First-principles data

| Compound | Symmetry | Case | Method | Remark | Result |
|---|---|---|---|---|---|
| a-InGaZnO4 terminated by OH at an areal density of 6.9 nm⁻² | - | band of the twist of SiH2 bonded to two O (mixed with the bend of OH bonded to two Zn; one mode per cell) at the reacting site after the step O-H* + O-SiH2(NHtBu)* → (O)2SiH2* + tBuNH2 (earlier: SiH2(NHtBu)2 binds at O-H and loses NHtBu as tBuNH2), 1.2 nm² supercell | r2SCAN+rVV10 | one small patch, and a learned potential made the glass; the product may have lower forms | fraction of the band's vibrational character from the assigned motion 54 % |
| ordered Hf0.5Zr0.5O2 | Pc | Sc–vacancy complex (Sc_Hf–Va_O), polar orthorhombic phase, Hf and Zr in alternate (001) planes, charge +2, spin 1/2, on the O site with 2 Hf and 1 Zr at a mean 2.11 Å, about C1 symmetry, nucleus: O with 1 Hf at 2.06 Å, 1 Sc at 2.10 Å and 1 Zr at 2.20 Å, 2.72 Å from the atom with the most spin | r2SCAN on HSE06 geometries | the sign means little, as η is near 1 | ¹⁷O nuclear quadrupole coupling e²Qq/h 0.95 MHz |
| m-ZrO2 | - | Sr–vacancy complex (Sr_Zr–Va_O), charge +1, spin 1/2, on the O site with 3 Zr at a mean 2.09 Å, about C1 symmetry, nucleus: Zr with 7 O at 2.03 to 2.26 Å, 2.17 Å from the atom with the most spin | PBEsol on HSE06 geometries | this charge is never the stable one; the isotropic part is numerically unsure by about 3 MHz; the isotropic part lacks core polarization | ⁹¹Zr Fermi contact term A_iso 0.38 MHz |
| GaP (F-43m) with Te on 1.56% of the P sites (3.9×10²⁰ cm⁻³) | - | periodic array of neutral dopants, at the undoped r2SCAN lattice, no spin-orbit coupling | TASK on r2SCAN geometries | not checked against measurements; the sampled k-points may miss some valleys | EF − E_CBM of the pure host at equal electron concentration with a homogeneous compensating background charge 0.147 eV |
| reaction of In(CH3O)F2 with CH3OH to form In(CH3O)2F and HF in the gas phase | - | - | collision-limit rate theory on PW6B95-D3(BJ)//ωB97X-D3(BJ) | the same calculation in ωB97M-V missed its lab check on rates; no saddle was found, and the real rate may be far lower | log10 of the upper-bound bimolecular rate constant in cm³/(molecule·s) at 100 °C (high-pressure limit) -14.5; log10 of the upper-bound bimolecular rate constant in cm³/(molecule·s) at 200 °C (high-pressure limit) -13.7; log10 of the upper-bound bimolecular rate constant in cm³/(molecule·s) at 300 °C (high-pressure limit) -13.2; log10 of the upper-bound bimolecular rate constant in cm³/(molecule·s) at 400 °C (high-pressure limit) -12.8 |
| non-crystalline La2O3 | - | reaction La-O + H2 → La-H + H-O of one molecule with one La-O bond, attack on the La of one LaO6 unit, at a 2.39 Å bond selected for a low-lying TS and product, leaving O shared by 3 La at 105° and 106° to that bond | PBE0-D3(BJ) on r2SCAN+rVV10 geometries | a learned potential made the glass | computed band gap at Γ of the host cell before the molecule is added 5.65 eV; computed supercell band gap at Γ with the unreacted molecule nearby 5.70 eV |
| HfSSe/ZrS2 van der Waals bilayer in AbC AbC stacking, upper HfSSe layer with Se facing ZrS2, S facing vacuum and Hf in between | - | anion positions in capital letters, lowest plane first, strained to remove the lattice mismatch | r2SCAN+rVV10 | not checked against measurements | distance from the top atomic plane of the lower layer to the bottom atomic plane of the upper layer 3.061 Å; out-of-plane potential difference (top minus bottom, in vacuum) 67.4 mV; rigid-layer shear mode frequency 18.2 cm-1; layer-breathing phonon frequency with the layers treated as rigid 34.7 cm-1; areal density of electrons transferred from the bottom to the top layer -0.88 ×10¹² cm⁻² |
| bare Ta(110) | - | F atom (in C4F2; bonded to C; F-C 1.38 Å) of reacted hexafluorobutadiene (split into 4 × F (on Ta) and C4F2 (on Ta)), coverage 0.81 per nm² | r2SCAN on r2SCAN+rVV10 geometries | other products may be lower | Q_Bader of F (ground state) -0.65 e; Bader atomic charge q(F) in the core-hole final state, hole charge counted 0.01 e; increase in the adsorbate's Bader electron population with the core hole (an overestimate of the charge transfer) 0.76 |